an O vacancy near the interface of amorphous SiO2 on amorphous InGaZnO4, 4.3 Å into the amorphous InGaZnO4 from interface 2, at a site bonded to 4 Zn; HSE (remark: one site in one model; one charge is only metastable; the glass itself may hold the carrier; a nearby site is lower; a lower state of another sort isn't counted; not converged with the cell's size; a lower structure may be missing; this method missed its lab check); transition level above valence band of amorphous InGaZnO4 (+2/+1) 3.01 eV; transition level below conduction band of amorphous InGaZnO4 (+2/+1) -0.38 eV; transition level above valence band of amorphous SiO2 (+2/+1) 4.18 eV; transition level below conduction band of amorphous SiO2 (+2/+1) 3.29 eV
interstitial O atom in the vicinity of the a-Al₂O₃/a-InGaZnO₄ interface, d = 1.5 Å from interface 1 into a-InGaZnO₄, bonding: 1 O (q = +2), 1 Al + 1 Ga (q = -2); TASK (remark: one site in one model; a metastable level in HSE06; the glass itself may hold the carrier; includes a wider rearrangement of the stack; not converged with the cell's size; the same calculation in HSE06 missed its lab check); transition level above valence band of amorphous InGaZnO4 (+1/0) 0.77 eV